A surface Ti atom (bonded to 5 N, and to Si of the adsorbate; level with the adsorbate-free surface's top heavy atom) beside the adsorbed product of the step SiH2I2 → SiH2I* + I* on clean TiN(100) (coverage 0.86 per nm²) was studied in PBEsol ΔSCF on r²SCAN+rVV10 geometries (remark: its lab check passed, but had no case like this; the program warned about the relaxation's electronic state; its calibration, in a metal, may not carry over; the product may have lower forms), where its Ti 2p3/2 core-level binding energy relative to E_F (calibrated against one experimental peak) equals 454.80 eV.

A surface Ti atom (bonded to 7 Si, and to N of the adsorbate; 0.2 Å above the adsorbate-free surface's top heavy atom; one of 2 alike) beside intact adsorbed Ta(NtBu)(NEt2)3 on clean C54 TiSi2(001) surface (coverage 0.64 per nm²) was studied in r²SCAN ΔSCF on r²SCAN+rVV10 geometries (remark: its lab check passed, but had no case like this; the thin slab distorts; the surface is metastable, as it has a lower form; partly dissociated, with a bond stretched by over 18%; its calibration, in a metal, may not carry over; at best metastable, as a reacted form is lower; a bond of the surface opens), where its Ti 2p3/2 core-level binding energy relative to E_F (calibrated against one experimental peak) equals 454.10 eV.